| Compound | System | Theory | Minimum bond distance r<sub>min</sub>(N–Ga) [Å] | Length of the longest nitrogen–gallium bond [Å] |
|---|---|---|---|---|
| clean (10-10) surface of GaN | surface N atom (bonded to 3 Ga; level with the surface's top heavy atom; one of 6 alike) | r²SCAN+rVV10 | 1.81 | 1.88 |